DFT results

Sn12Ni4Sr in Im-3
functional: r²SCAN
bulk modulus: 75 GPa

C8H16Au2N8Zn in C2/m
functional: r²SCAN+rVV10
bulk modulus: 15 GPa

ZnCo2B in C2/m
functional: r²SCAN
bulk modulus: 191 GPa

Mo3VNb2 in P4/mmm
functional: r²SCAN
bulk modulus: 228 GPa

Y3Ni6Si2 in Im-3m
functional: r²SCAN
bulk modulus: 129 GPa

SrCu4Bi in F-43m
functional: r²SCAN
bulk modulus: 79 GPa

CuBiSr2O6 in C2/m
functional: r²SCAN
bulk modulus: 103 GPa

Hf3ZrC4 in Pm-3m
functional: r²SCAN
bulk modulus: 242 GPa

Au6RhMn2 in C2/m
functional: r²SCAN
bulk modulus: 146 GPa

Cu2AsPO7 in Cm
functional: r²SCAN
bulk modulus: 98 GPa

ZrMg2N2 in P-3m1
functional: r²SCAN+rVV10
bulk modulus: 121 GPa

Au4CuPd5 in P4/mmm
functional: r²SCAN
bulk modulus: 171 GPa

Ti8PdSi2Sb4 in I-42m
functional: r²SCAN
bulk modulus: 117 GPa

GaZnCo2 in I4/mmm
functional: r²SCAN
bulk modulus: 142 GPa

AuPS2 in Pm
functional: r²SCAN+rVV10
bulk modulus: 32 GPa

Cu3PtY4 in Pmm2
functional: r²SCAN
bulk modulus: 79 GPa